compound & space group & theory & volume [Å³ per atom] \\
\hline
Gd-Tl compound GdTl & P4/mmm & DFT (r2SCAN) & 27.4 \\
W-Mo compound WMo5 & Cmmm & DFT (r2SCAN) & 15.7 \\